With GGA-PBEsol, we obtain for Mg2Zn3SSe4 (R3m, no. 160) a second-order elastic constant C13 of 37.16 GPa, a second-order elastic constant C33 of 107.5 GPa, a second-order elastic constant C44 of 15.86 GPa, a ν_VRH of 0.338, a polycrystalline longitudinal elastic wave velocity v_l of 4.516 km s⁻¹ and a speed of sound (shear waves, polycrystal) of 2.235 km s⁻¹.

With r²SCAN+D3(BJ), we obtain for Mg2La3In4 (C2/m) a calculated energy gap of 0.00 eV.

Calculations on Cu_Zn in CdHg2ZnS4 (I-42m, no. 121) (substituted fraction x = 1/4) with SG4 yield a calculated maximum bandgap in the neighbourhood of the Fermi energy of 0.220 eV and a calculated E_gap (HOMO-LUMO) of 0.000 eV.

With GGA-PBEsol, we obtain for a (10-11)-oriented MoPd4 surface (R-3m, no. 166) (d_slab = 4.7 Å) a WF of 4.94 eV.